Simulation summary

β-Si3N4(0001) with 6.0 NH2 and 6.0 NH per nm², reaction N-H* + ZrCl4 → N-ZrCl3* + HCl (first ligand exchange), 1.50 nm² cell by rev-vdW-DF2//r²SCAN+rVV10 (remark: r2SCAN+rVV10 missed its lab check on barriers; a higher saddle may lie on the way; other bonds change too) => activation barrier relative to the adsorbed state 1.12 eV, overall barrier height, largest energy difference between any state and a later, higher one, counting desorption 1.29 eV
bare Cu(111) slab, reaction RuO4 → RuO4* (between the inhibitors) at a full inhibitor layer of 1-hexyne (bound by BuCCH → C6H9* + ½ H2; 6.1 per nm²), 1.48 nm² surface unit cell by optB88-vdW//r²SCAN+rVV10 (remark: not checked against measurements; the adsorbed precursor is ionized, so this holds only at about one per cell; the inhibitors move aside, over an unknown barrier; the top may be a constrained point on the way into the layer) => activation energy from the adsorbed state 1.37 eV
Cu2O(100) with 5.6 bridging OH per nm² (a model of copper's native oxide), reaction SiMe3(NMe2) → SiMe3* + NMe2* (with further changes of bonds; SiMe3(NMe2) = (dimethylamino)trimethylsilane), 1.43 nm² cell by rev-vdW-DF2//r²SCAN+rVV10 (remark: r2SCAN+rVV10 missed its lab check on barriers) => activation energy from the adsorbed state 1.56 eV, ETS relative to the separated reactants 0.73 eV
silicon (100)-(2×1) with a single hydrogen on each dimer atom, etch step (*Si)2(*SiH)SnF + HF(g) + H2O(g) → (*Si)(*SiH)SnF2 + *SiH + H2O(g) (HF breaking the Sn-Si back bond, with H2O as the proton's relay; Sn in place of the reacting Si atom), surface unit cell of 1.18 nm² by ωB97M-V//r²SCAN+rVV10 (remark: r2SCAN+rVV10 missed its lab check on barriers) => activation barrier relative to the adsorbed state 1.91 eV, transition state energy with respect to the separated reactants 0.84 eV, transition-state energy relative to the adsorbed products 1.42 eV
α-quartz SiO2(0001) with a geminal silanol density of 9.7 × 10^14 OH/cm², etch step (*O)2SiF2 + HCOOH(g) → (*O)SiF2(OCHO) + *OH (HCOOH breaking the Si-O back bond), surface unit cell of 1.44 nm² by HSE06-D3(BJ)//r²SCAN+rVV10 (remark: r2SCAN+rVV10 missed its lab check on barriers) => activation barrier relative to the adsorbed state 1.96 eV, transition state energy with respect to the separated reactants 1.21 eV, activation barrier in the reverse direction 0.46 eV
amorphous phase of CaMgSi2O6, reaction Ca-O + H2O → Ca-OH + H-O of one molecule with one Ca-O bond, for a single typical 2.27 Å bond, target Ca 6-fold coordinated by O, leaving O attached to 1 Si and 2 Ca at 117° and 135° to the bond by rev-vdW-DF2 on r²SCAN+rVV10 geometries (remark: barely checked against measurements; a learned potential made the glass; other bonds change too; probably about 0.2 eV too low, to judge by coupled cluster on molecules; the search is unsure in glasses with a metal; includes the molecule's move from another atom, where it may react more easily; the attacked bond doesn't fully break) => E_act with respect to the molecule's most favorable state next to the bond 1.95 eV
Si0.5Ge0.5(100)-2×1 capped with one H per dimer atom, etch step (*Ge)2Ge(OH)2 + H2O(g) + H2O(g) → (*Ge)Ge(OH)3 + *GeH + H2O(g) (H2O breaking the Ge-Ge back bond, with a second H2O as the proton's relay; once the site has reacted with 1 H2O), surface unit cell of 1.22 nm² by RPBE//r²SCAN+rVV10 (remark: r2SCAN+rVV10 missed its lab check on barriers; a lower path may exist; one random arrangement of the alloy) => activation barrier relative to the adsorbed state 2.30 eV, transition state energy with respect to the separated reactants 1.90 eV, transition-state energy relative to the adsorbed products 1.29 eV
amorphous Hf2Si2O5N2, reaction Hf-O + H2O → Hf-OH + H-O of one molecule with one Hf-O bond, at one 2.11 Å bond picked as typical, with the attacked Hf bonded to 4 O and 2 N, and the leaving O to 1 Si and 2 Hf at angles of 97° and 100° to the bond by r²SCAN on r²SCAN+rVV10 geometries (remark: barely checked against measurements; a learned potential made the glass; other bonds change too; probably about 0.2 eV too low, to judge by coupled cluster on molecules; the search is unsure in glasses with a metal; includes the molecule's move from another atom, where it may react more easily; the attacked bond doesn't fully break; a higher saddle may lie on the way) => E_act with respect to the molecule's most favorable state next to the bond 1.78 eV
otherwise H-terminated Ge(110), reaction Si2H5* → SiH* + SiH4(g) (elimination from an adsorbed fragment; the group's SiH3 leaves with one of its own H atoms) at two bonded surface atoms (Ge-Si2H5 and Ge-H), surface cell area 1.36 nm² by RPBE//r²SCAN+rVV10 (remark: not checked against measurements) => activation energy barrier (Ea) 1.60 eV, energy barrier of the reverse surface reaction, from adsorbed products 0.05 eV, overall barrier height, largest energy difference between any state and a later, higher one, counting desorption 1.60 eV
amorphous Ta2O5 surface with an OH density of 4.7 nm⁻², reaction OH* + AcOH → OAc* + H2O (AcOH = acetic acid), 1.27 nm² surface unit cell by HSE06-D3(BJ)//r²SCAN+rVV10 (remark: r2SCAN+rVV10 missed its lab check on barriers; an approximate top, which may be no true saddle; one patch of a glass that a learned potential made; the slab has a lower form) => activation energy from the adsorbed state 0.44 eV, ETS relative to the separated reactants -1.07 eV
otherwise H-passivated 4H-SiC(0001) surface with bilayer-high steps, reaction C2H2(g) → C2H2* (addition to dangling bonds; one C atom bonds to each site) at two neighbouring atoms of a step's edge (bare C and bare C), surface cell area 2.62 nm² by HSE06-D3(BJ)//r²SCAN+rVV10 (remark: r2SCAN+rVV10 missed its lab check on barriers; a spin crossing wasn't calculated) => activation barrier relative to the adsorbed state 0.34 eV, ETS relative to separated reactants 0.07 eV, ΔE‡_rev 4.45 eV, ΔE‡_overall, largest rise from any state to a subsequent one 0.34 eV
bare anatase TiO2(001), etch step *TiF + HF(g) → *TiF-F + H (on 1 OH) (HF splitting its H-F bond; once the site has reacted with 1 HF), 1.28 nm² cell by HSE06-D3(BJ)//r²SCAN+rVV10 (remark: not checked against measurements; a barrierless path may exist; a lower path may exist) => activation barrier relative to the adsorbed state 0.96 eV, transition state energy with respect to the separated reactants 0.32 eV, activation barrier in the reverse direction 1.02 eV
bare Mo(110) slab, reaction MoOCl4 → MoOCl4* (between the inhibitors) at a full inhibitor layer of butanethiol (bound by BuSH → C4H9S* + ½ H2; 5.9 per nm²), 1.54 nm² surface unit cell by rev-vdW-DF2//r²SCAN+rVV10 (remark: not checked against measurements; the adsorbed precursor is ionized, so this holds only at about one per cell; the inhibitors move aside, over an unknown barrier; the top may be a constrained point on the way into the layer) => activation energy from the adsorbed state 2.36 eV
hydroxylated monoclinic ZrO2(-111) with 4.5 bridging OH nm⁻², reaction Ru(chd)(CO)3 → Ru(chd)(CO)2* + CO (Ru(chd)(CO)3 = tricarbonyl(1,3-cyclohexadiene)ruthenium), 1.33 nm² surface unit cell by r²SCAN+rVV10 (remark: this method missed its lab check on barriers) => activation energy from the adsorbed state 1.33 eV, ETS relative to the separated reactants 0.43 eV
(100) facet of HfF4, ligand transfer F* + GeCl4 → Cl* + GeFCl3, which hands Cl to a top Hf atom (originally bonded to 6 F), surface unit cell of 1.52 nm² by rev-vdW-DF2//r²SCAN+rVV10 (remark: r2SCAN+rVV10 missed its lab check on barriers) => activation barrier relative to the adsorbed state 0.64 eV, transition state energy with respect to the separated reactants 0.23 eV, transition-state energy relative to the adsorbed products 0.28 eV, maximum energy climb along the path through desorption, from any state to a later one 0.78 eV
amorphous Al2O3 surface with an OH density of 7.2 nm⁻², reaction PhPO3H2 → C6H6O3P* + H* (by O-H scission; PhPO3H2 = phenylphosphonic acid), 1.11 nm² surface unit cell by rev-vdW-DF2//r²SCAN+rVV10 (remark: r2SCAN+rVV10 missed its lab check on barriers; a lower path may exist; includes a surface proton's move; one patch of a glass that a learned potential made; other bonds change too; the slab has a lower form) => activation energy from the adsorbed state 0.86 eV